Computed values

According to rev-vdW-DF2, the band of the O-H stretch of hydrogen-bonded OH bonded to Si (2 modes per cell) at the reacting site before the step Hf-O-H* + InMe3 → Hf-O-InMe2* + CH4 (earlier: HfCl4 binds at O-H and loses Cl as HCl, then H2O replaces the grafted group's Cl with OH, releasing HCl (three times)) on OH-terminated α-cristobalite SiO2(101) with 4.9 single Si-OH groups per nm² (1.6 nm² cell) (remark: such values missed their lab check in r2SCAN+rVV10) has an intensity-weighted mean harmonic frequency of 3206 cm-1.